Simulation summary

an extra Ga atom in amorphous WSi2, relaxed from the largest voids, mean over sites; PBEsol on r2SCAN geometries (remark: the same calculation in r2SCAN missed its lab check; a learned potential made the glass; other atoms move most in some hops; single hops understate the barrier to diffusion); activation energy of the lowest-barrier elementary jump: 0.64 eV; dissolution energy at the saddle point of the lowest-barrier hop, relative to bulk Ga: 1.08 eV
platinum interstitial in amorphous Ni60Nb40, initially placed in the largest voids and relaxed, averaged over sites; r2SCAN meta-GGA (remark: this method missed its lab check; a learned potential made the glass; single hops understate the barrier to diffusion); activation energy of the lowest-barrier elementary jump: 1.47 eV
potassium interstitial in amorphous Ru37Ta37N26, initially placed in the largest voids and relaxed, averaged over sites; PBEsol on r2SCAN geometries (remark: the same calculation in r2SCAN missed its lab check; a learned potential made the glass; other atoms move most in some hops; single hops understate the barrier to diffusion); activation energy of the lowest-barrier elementary jump: 2.46 eV; dissolution energy at the saddle point of the lowest-barrier hop, relative to bulk K: 5.00 eV
an extra Pd atom in amorphous ZrB2, relaxed from the largest voids, mean over sites; PBEsol on r2SCAN geometries (remark: the same calculation in r2SCAN missed its lab check; a learned potential made the glass; single hops understate the barrier to diffusion); activation energy of the lowest-barrier elementary jump: 2.28 eV; dissolution energy at the saddle point of the lowest-barrier hop, relative to bulk Pd: 1.68 eV